Calculated properties

formula  symmetry  method  undoped a-axis Seebeck coefficient at 900 K [μV K⁻¹]  intrinsic c-axis thermopower at 900 K [μV K⁻¹]
Rb3Sb2Br9  P-3m1  r2SCAN + SOC  -262  352